Simulation summary

Task: estimate the PBEsol ΔSCF on r2SCAN+rVV10 geometries result for an N atom (bonded to 2 C and Hf, and to Hf of the surface) of intact adsorbed HfCp(NMe2)3 on surface-hydroxylated m-HfO2(001) (7.6 OH_br/nm²) (coverage 0.95 per nm²) (remark: its lab check passed, but had no case like this; partly dissociated, with a bond stretched by over 18%; at best metastable, as a reacted form is lower).
Answer: N 1s binding energy (referenced to the vacuum level of the adsorbate-free surface, calibrated to one measured line) 402.73 eV

Task: estimate the HSE06 ΔSCF on r2SCAN+rVV10 geometries result for an N atom (bonded to 2 C and Al, and to Al of the surface; one of 3 alike) of intact adsorbed Al(NMe2)3 on bare α-Al2O3(0001) (coverage 0.73 per nm²) (remark: its lab check passed, but had no case like this; partly dissociated, with a bond stretched by over 18%).
Answer: N 1s binding energy (referenced to the vacuum level of the adsorbate-free surface, calibrated to one measured line) 403.88 eV

Q: What does PBEsol ΔSCF on r2SCAN+rVV10 geometries give for an N atom (in C6H18N3Sn; bonded to 2 C and Sn, and to Cu of the surface) of reacted Sn(NMe2)4 (split into C6H18N3Sn (on Cu) and C2H6N (on Cu)) on bare Cu(111) (coverage 0.67 per nm²) (remark: its lab check passed, but had no case like this; other products may be lower)?
A: The N 1s binding energy (referenced to the Fermi level, calibrated to one measured line) is 398.08 eV.

Task: estimate the HSE06 ΔSCF on r2SCAN+rVV10 geometries result for a surface N atom (bonded to 2 Si, and to C of the adsorbate; 0.3 Å below the adsorbate-free surface's top heavy atom) beside reacted hexafluorobutadiene (split into C2F3 (on N and Si), C2F2 (on N and Si) and F (on Si)) on adsorbate-free β-Si3N4(0001) (coverage 0.67 per nm²) (remark: its lab check passed, but had no case like this; the surface is metastable, as it has a lower form; other products may be lower).
Answer: N 1s binding energy (referenced to the vacuum level of the adsorbate-free surface, calibrated to one measured line) 404.07 eV and XPS chemical shift of N 1s from the substrate component 1.41 eV